With r²SCAN+U, we obtain for Mg2VF6(103) surface (space group P4_2/mnm) a surface energy of 0.9 J/m².
With r²SCAN, we obtain for Ti3VC3N(010) surface (space group Pmmm) a surface energy of 1.6 J/m².
Calculations on BaBe3O4(10-12) surface (space group P-62c) with r²SCAN yield a surface energy of 1.2 J/m².
Calculations on Cs2Cd3S4(100) surface (space group Pnma) with r²SCAN+rVV10 yield a surface energy of 0.4 J/m².
With r²SCAN+rVV10, we obtain for LaGaSb2(111) surface (space group C222_1) a surface energy of 0.8 J/m².
With r²SCAN, we obtain for the (101) surface of Fe4N3 (space group I4/mmm) a surface energy of 1.5 J/m².
Calculations on Cs2W2O7(010) surface (space group P2_1/c) with r²SCAN+U+rVV10 yield a surface energy of 0.3 J/m².
Calculations on TaPd3(001) surface (space group Pmmn) with r²SCAN yield a surface energy of 1.8 J/m².
Calculations on Cs2AuH2(100) surface (space group P4/mnc) with r²SCAN+rVV10 (remark: perhaps lowered by a distortion) yield a surface energy of 0.2 J/m².
With r²SCAN, we obtain for Al4Sn3Ta3S20(001) surface (space group P1) a surface energy of 0.0 J/m².
With r²SCAN, we obtain for BaLaAlO4(012) surface (space group P2_12_12_1) a surface energy of 1.1 J/m².
With r²SCAN+rVV10, we obtain for the (11-20) surface of NaAlSnP2 (space group P3m1) a surface energy of 0.8 J/m².
Calculations on the (0001) surface of Pd8InB (space group R-3) with r²SCAN yield a surface energy of 1.3 J/m².
With r²SCAN, we obtain for ZrFe4Si2(110) surface (space group Pnnm) a surface energy of 2.1 J/m².
With r²SCAN, we obtain for MgGa2Al2O7(001) surface (space group P2_1/m) a surface energy of 1.3 J/m².
With GGA-PBEsol, we obtain for hR24-WB3(10-14) surface (space group R-3m) a surface energy of 3.6 J/m².
With r²SCAN, we obtain for Ba4Ir3Si20(221) surface (space group Pm-3n) (remark: perhaps lowered by a distortion) a surface energy of 0.9 J/m².
With r²SCAN+rVV10, we obtain for SrSnAs2(211) surface (space group I4/mcm) a surface energy of 0.7 J/m².
With r²SCAN, we obtain for NiPt5GaAl(112) surface (space group P4/mmm) a surface energy of 1.7 J/m².
With r²SCAN, we obtain for Pb2Y2O7(331) surface (space group Fd-3m) (remark: may be polar) a surface energy of 1.1 J/m².
With r²SCAN, we obtain for Zr8O3N2(001) surface (space group C2/m) a surface energy of 1.8 J/m².
Calculations on AgHF2(001) surface (space group I4/mcm) with r²SCAN (remark: may be polar) yield a surface energy of 1.0 J/m².
With r²SCAN, we obtain for LiMgCuAl(101) surface (space group I-4m2) a surface energy of 1.0 J/m².
Calculations on the (011) surface of HfZrO4 (space group P212121) with r²SCAN yield a surface energy of 1.4 J/m².
Calculations on Ho2ScHfRe6Os2(10-11) surface (space group P3m1) with r²SCAN yield a surface energy of 2.6 J/m².
With r²SCAN+rVV10, we obtain for the (001) surface of NbTe2I2 (space group C2/m) a surface energy of 0.1 J/m².
Calculations on TiSi(100) surface (space group P2_13) with r²SCAN (remark: perhaps lowered by a distortion) yield a surface energy of 1.3 J/m².
Calculations on Ba4WO7(001) surface (space group C2/c) with r²SCAN yield a surface energy of 0.8 J/m².
Calculations on SrCu2GeSe4(031) surface (space group Ama2) with r²SCAN (remark: may be polar) yield a surface energy of 0.5 J/m².
With r²SCAN, we obtain for the (001) surface of Ni2Pt7 (space group Immm) a surface energy of 1.7 J/m².
Calculations on AlIrTa2O8(101) surface (space group P2) with r²SCAN (remark: may be polar) yield a surface energy of 1.7 J/m².
With r²SCAN, we obtain for Nb5Ge3B(21-30) surface (space group P6_3/mcm) a surface energy of 2.1 J/m².